First-principles data

At the rMS-RPBEl level, Ir shows a density of states within about 0.2 eV of the Fermi level of 0.868 states/eV per atom and a mean Fermi velocity of 8.171 10⁵ m/s.
According to DFT (PBEsol), Mg$_{5}$HgS$_{4}$Se$_{2}$ (space group P3m1) (-1.5% biaxial strain in the (11-20) plane) has a volume of 23.9 Å³ per atom.
According to GW (G0W0@HSE06), MgIn2SnO6 (space group P-3m1) has a theoretical smallest direct gap of 2.154 eV and a median energy of the optical transitions of 9.813 eV.
According to r2SCAN meta-GGA, Mo$_{3}$Al$_{2}$C (molybdenum aluminum carbide) (space group P4$_{1}$32) (+1.6% uniaxial strain along [111]) has a density of states within about 0.4 eV of the Fermi level of 0.633 states/eV per atom, an energy relative to the unstrained cell of 3.076 meV/atom and a uniaxial stress, positive in tension of 4.974 GPa.
At the HSE06+D3 level, C$_{6}$H$_{6}$Se$_{4}$ (space group P2$_{1}$) (at 1 GPa) shows a lattice constant a of 6.356 Å, a lattice constant b of 9.355 Å, a lattice constant c of 7.367 Å, a density of 3.045 g/cm³, a mean distance to the nearest neighbour of 1.334 Å and a shortest distance from H to its first shell of neighbours of 1.084 Å.
According to DFT (PBEsol), TiNiPtAl intermetallic (space group F-43m) has a density of states within about 0.2 eV of the Fermi level of 0.840 states/eV per atom and a mean Fermi velocity of 2.883 10⁵ m/s.
According to DFT-LDA, K (space group Im-3m) has a bulk modulus of 8 GPa. When it is measured, the bulk modulus is 3.2 GPa (bcc, 298 K).
According to DFT (PBEsol), SrLi$_{2}$Pd intermetallic (space group Cmcm) has a volume of 22.8 Å³ per atom.